First-principles data

r²SCAN gives Y2Hf2O5Se2 in I4/mmm an ε_∞ of 5.24, an ionic permittivity of 10.3, a refractive index of 2.29, a Δn of 0.101, a below-gap reflectance of 0.154 and an electronic polarizability of 26.5 Å³ per formula unit. HSE06 predicts that Sr2CaF6 in Immm has an ε_∞ of 2.11, a refractive index of 1.45, a Δn of 0.001, a below-gap reflectance of 0.034 and an electronic polarizability of 8.84 Å³ per formula unit. HSE06 gives Rb2S5 in P212121 an ε_∞ of 3.71, a refractive index of 1.93, a Δn of 0.123, a below-gap reflectance of 0.100 and an electronic polarizability of 22.0 Å³ per formula unit. r²SCAN predicts that SrYAgSeS2 in Cmcm has an ε_∞ of 5.90, an ionic permittivity of 11.9, a refractive index of 2.43, a Δn of 0.158, a below-gap reflectance of 0.174 and an electronic polarizability of 21.7 Å³ per formula unit. HSE06 predicts that Rb2PtAs2 in Cmcm has an ε_∞ of 6.93, a refractive index of 2.63, a Δn of 0.674, a below-gap reflectance of 0.202 and an electronic polarizability of 23.7 Å³ per formula unit. HSE06 gives KZnPO4 in Pna21 an ε_∞ of 2.42, a refractive index of 1.55, a Δn of 0.034, a below-gap reflectance of 0.047 and an electronic polarizability of 7.77 Å³ per formula unit. r2SCAN and r2SCAN+rVV10 gives BiSnBS4 in P21 an ε_∞ of 7.68, an ionic permittivity of 19.1, a refractive index of 2.77, a Δn of 0.451, a below-gap reflectance of 0.221 and an electronic polarizability of 26.8 Å³ per formula unit. HSE06 predicts that C10H14CoN8O2 in P-1 has an ε_∞ of 2.68, a refractive index of 1.64, a Δn of 0.237, a below-gap reflectance of 0.058 and an electronic polarizability of 28.8 Å³ per formula unit. HSE06 predicts that BiScS3 in P21/m has an ε_∞ of 7.54, a refractive index of 2.75, a Δn of 0.487, a below-gap reflectance of 0.217 and an electronic polarizability of 20.5 Å³ per formula unit. r²SCAN gives La2HfO5 in C2/c an ε_∞ of 4.31, an ionic permittivity of 19.5, a refractive index of 2.08, a Δn of 0.031, a below-gap reflectance of 0.122 and an electronic polarizability of 15.3 Å³ per formula unit. r²SCAN gives BaCu2P2S6 in P-1 an ε_∞ of 5.61, an ionic permittivity of 5.70, a refractive index of 2.37, a Δn of 0.361, a below-gap reflectance of 0.165 and an electronic polarizability of 37.2 Å³ per formula unit. r2SCAN and HSE06 gives PdPtTeO6 in P-31c an ε_∞ of 5.74, an ionic permittivity of 4.13, a refractive index of 2.40, a Δn of 0.260, a below-gap reflectance of 0.169 and an electronic polarizability of 15.7 Å³ per formula unit. r²SCAN gives Ba3Al10GeO20 in C2/m an ε_∞ of 3.01, an ionic permittivity of 6.83, a refractive index of 1.74, a Δn of 0.029, a below-gap reflectance of 0.072 and an electronic polarizability of 40.0 Å³ per formula unit. HSE06 gives KNa2P3O9 in P-1 an ε_∞ of 2.25, a refractive index of 1.50, a Δn of 0.025, a below-gap reflectance of 0.040 and an electronic polarizability of 14.0 Å³ per formula unit. HSE06 gives Sr2P2O7 in Pnma an ε_∞ of 2.51, a refractive index of 1.58, a Δn of 0.015, a below-gap reflectance of 0.051 and an electronic polarizability of 12.7 Å³ per formula unit. HSE06 gives Ba4CaTi5O15 in P4/mmm an ε_∞ of 5.35, a refractive index of 2.31, a Δn of 0.003, a below-gap reflectance of 0.157 and an electronic polarizability of 44.1 Å³ per formula unit. r²SCAN gives Zn2Sn3O8 in P63mc an ε_∞ of 4.00, an ionic permittivity of 6.82, a refractive index of 2.00, a Δn of 0.157, a below-gap reflectance of 0.111 and an electronic polarizability of 18.8 Å³ per formula unit. HSE06 gives ZnTeO4 in Pbcn an ε_∞ of 4.05, a refractive index of 2.01, a Δn of 0.036, a below-gap reflectance of 0.113 and an electronic polarizability of 8.10 Å³ per formula unit. r2SCAN and r2SCAN+rVV10 gives BaAg2SnSeS3 in P1 an ε_∞ of 6.39, an ionic permittivity of 5.63, a refractive index of 2.53, a Δn of 0.249, a below-gap reflectance of 0.188 and an electronic polarizability of 31.3 Å³ per formula unit. r2SCAN+U and HSE06 predicts that V5W3O20 in P1 has an ε_∞ of 4.59, an ionic permittivity of 10.5, a refractive index of 2.14, a Δn of 0.151, a below-gap reflectance of 0.132 and an electronic polarizability of 46.2 Å³ per formula unit. HSE06 gives BaHgSe2 in Pmc21 an ε_∞ of 6.64, a refractive index of 2.58, a Δn of 0.056, a below-gap reflectance of 0.194 and an electronic polarizability of 19.3 Å³ per formula unit. HSE06 gives Mg8V5O16 in P1 an ε_∞ of 3.93, a refractive index of 1.98, a Δn of 0.254, a below-gap reflectance of 0.109 and an electronic polarizability of 34.7 Å³ per formula unit. r2SCAN+U and HSE06 gives Sr2LaMoO6 in C2/m an ε_∞ of 4.36, a refractive index of 2.09, a Δn of 0.030, a below-gap reflectance of 0.124, an electronic polarizability of 19.0 Å³ per formula unit and a highest LO frequency of the IR-active modes of 718 1/cm. r²SCAN gives pyrite-type CdS2 an ε_∞ of 6.64, an ionic permittivity of 6.32, a refractive index of 2.58, a Δn of 0.000, a below-gap reflectance of 0.194 and an electronic polarizability of 9.96 Å³ per formula unit. HSE06 gives AgPdF3 in P21/m an ε_∞ of 3.53, a refractive index of 1.88, a Δn of 0.148, a below-gap reflectance of 0.093 and an electronic polarizability of 7.69 Å³ per formula unit. HSE06 predicts that Y3AuO6 in P-1 has an ε_∞ of 4.29, a refractive index of 2.07, a Δn of 0.277, a below-gap reflectance of 0.122 and an electronic polarizability of 16.9 Å³ per formula unit. r2SCAN and r2SCAN+rVV10 predicts that antifluorite K2Se has an ε_∞ of 3.08, an ionic permittivity of 2.40, a refractive index of 1.75, a Δn of 0.000, a below-gap reflectance of 0.075 and an electronic polarizability of 10.8 Å³ per formula unit. r2SCAN+U and HSE06 gives Y2AlVO6 in P21/c an ε_∞ of 4.12, an ionic permittivity of 13.4, a refractive index of 2.03, a Δn of 0.014, a below-gap reflectance of 0.116 and an electronic polarizability of 13.1 Å³ per formula unit. HSE06 gives LiCoPO4 in C2/c an ε_∞ of 3.02, a refractive index of 1.74, a Δn of 0.047, a below-gap reflectance of 0.073 and an electronic polarizability of 6.61 Å³ per formula unit. Measurements on CdS (P63mc) find a size of the birefringence of 0.014 (single crystal, at 550 nm). Measurements on CdS (wurtzite, P63mc) find an electronic permittivity of 5.4 and a refractive index of 2.506 (at 589 nm, 293 K). HSE06 gives CdS in R3m an ε_∞ of 5.12, a refractive index of 2.26, a Δn of 0.005, a below-gap reflectance of 0.150 and an electronic polarizability of 6.92 Å³ per formula unit. r2SCAN and HSE06 predicts that CsCuAlF6 in Pnma (remark: has imaginary modes) has an ε_∞ of 2.18, a refractive index of 1.48, a Δn of 0.031, a below-gap reflectance of 0.037, an electronic polarizability of 8.56 Å³ per formula unit and a highest LO frequency of the IR-active modes of 700 1/cm. r²SCAN predicts that monoclinic InVO4 in C2/m has an ε_∞ of 3.85, an ionic permittivity of 5.73, a refractive index of 1.96, a Δn of 0.018, a below-gap reflectance of 0.105 and an electronic polarizability of 9.63 Å³ per formula unit.